Calculated properties

At the MACE-MPA-0 (machine-learned potential) level, monoclinic Ba3Pd3Zn3AlSi2 (Cm) shows a formation energy from the elements of -0.49 eV per atom.
At the DFT-PBEsol level, hexagonal Hf2GaN (P6_3/mmc) shows a formation energy from the elements of -1.23 eV per atom.
At the DFT (r2SCAN) level, cubic Cu6Ga2N (Fm-3m) shows a formation energy from the elements of 0.16 eV per atom.
According to hybrid DFT (HSE06), Ba3Hf2O7 (I4/mmm) has a formation energy from the elements of -3.33 eV per atom.
At the DFT-PBEsol level, tetragonal SrPbP (P4/nmm) shows a formation energy from the elements of -0.68 eV per atom.
At the DFT (LDA) level, ZrPt4Sn (F-43m) shows a formation energy from the elements of -0.55 eV per atom.
At the r²SCAN+rVV10 level, hexagonal Pt3In (P6_3/mmc) shows a formation energy from the elements of -0.39 eV per atom.
According to DFT (LDA), rhombohedral CdInSbS (R3m) (remark: doubtful: it includes the strain energy of another functional's geometry) has a formation energy from the elements of -0.30 eV per atom.
At the r²SCAN+SOC level, orthorhombic CaYCu2Ga4 (Amm2) shows a formation energy from the elements of -0.50 eV per atom.
According to r²SCAN+rVV10, triclinic ordered ZnSn0.5Si0.5Sb0.5P1.5 (P1) has a formation energy from the elements of -0.21 eV per atom.
At the DFT (r2SCAN) level, trigonal InSnSb (P3m1) shows a formation energy from the elements of -0.01 eV per atom.
According to DFT (r2SCAN), hexagonal CaAg2Sn3 (P6/mmm) has a formation energy from the elements of -0.09 eV per atom.
According to BLYP, Cs3PS3 (R3m) (remark: doubtful: it relaxed to a cell whose proportions differ from the given one's by over 8%) has a formation energy from the elements of -1.13 eV per atom.
At the mBEEF level, cubic Ba2GaVO6 (Fm-3m) shows a formation energy from the elements of -2.71 eV per atom.
According to DFT (r2SCAN), MnInSn (I4mm) has a formation energy from the elements of 0.10 eV per atom.
At the r²SCAN+rVV10 level, rhombohedral SrLa2SnO6 (R3) shows a formation energy from the elements of -3.07 eV per atom.
According to hybrid DFT (HSE06), monoclinic ZrTiZnN (P2/m) has a formation energy from the elements of -1.02 eV per atom.
At the hybrid DFT (HSE06) level, tetragonal Ca3Ag2Al (P4/mmm) shows a formation energy from the elements of -0.23 eV per atom.
According to DFT (LDA), monoclinic Cs2Al2As2S (C2/m) has a formation energy from the elements of -0.86 eV per atom.
According to PET-OMat-S (machine-learned potential), NiCu2Sn2 (P-6m2) has a formation energy from the elements of -0.11 eV per atom.
According to hybrid DFT (HSE06), orthorhombic W3Ru (Immm) (remark: doubtful: it includes the strain energy of another functional's geometry) has a formation energy from the elements of 0.16 eV per atom.
According to r²SCAN+D3(BJ), tetragonal Hf4GaP (I422) has a formation energy from the elements of -0.86 eV per atom.
At the DFT (r2SCAN) level, monoclinic TaP4 (C2/c) shows a formation energy from the elements of -0.38 eV per atom.
According to DFT-PBEsol, tetragonal Hf4PbGeAs6 (I-42m) has a formation energy from the elements of -0.61 eV per atom.